DFT results

Calculations on CaSrBr2 (R-3m) (+1.5% uniaxial strain along [1-100]) with hybrid DFT (HSE06) yield a cell volume per atom of 44.3 Å3/atom.
Calculations on RuSi (R-3m) with SCAN+rVV10 yield a cell volume per atom of 12.1 Å3/atom.
Calculations on NbSrNO2 (Ima2) with DFT (r2SCAN) yield a cell volume per atom of 13.2 Å3/atom.
With r²SCAN+SOC, we obtain for GaRhZr4 (I422) a cell volume per atom of 19.9 Å3/atom.
With DFT (r2SCAN), we obtain for ZnNb2C (P63/mmc) (+2% biaxial strain in the (10-10) plane) a cell volume per atom of 14.9 Å3/atom.
With SOGGA, we obtain for InPt2Mg (P4/mmm) a cell volume per atom of 16.3 Å3/atom.
With MS-PBEl, we obtain for CdPbS2 (P4/mmm) a cell volume per atom of 23.9 Å3/atom.
Calculations on Ga4N3As (P3m1) with DFT-PBEsol yield a cell volume per atom of 13.7 Å3/atom.